First-principles data

Within HSE06+BSE, CH$_3$SiNO (Pnma) (under biaxial strain of +2% in the (001) plane) is found to have an E$_b$ (lowest direct exciton) of 3.007 eV, a photon energy of the first optically allowed exciton resonance of 6.111 eV and a real part of the complex refractive index at 589 nm with excitonic effects of 1.663.